DFT results

Formula; System; Functional; Remark; Transition level above valence band of amorphous Si3N4 (0/-2) [eV]
a Si dangling bond (backed by three N) with As in place of the Si near the interface of SiO2 on Si3N4; 6.8 Å into the amorphous Si3N4 from interface 1; HISS; "one site in one model; the same calculation in HSE06 missed its lab check"; 3.72